Compound & Space group & Case & Method & Result \\
\hline
chromium diboride & P6$_{3}$/mmc, no. 194 & (0001) facet, top layer Cr, then 2 B and, on the other side, top layer B, then B & r²SCAN & surface energy γ̄ (mean of top and bottom surfaces) 3.82 J/m2; average of the principal surface stresses (mean of both faces, tension positive) -1.7 N/m \\
Sn$_{3}$(PO$_{4}$)F$_{3}$ & R3, no. 146 & (11$\bar{2}$0) facet, top layer F, then Sn, from the bulk band edges & r²SCAN & electron affinity 2.23 eV \\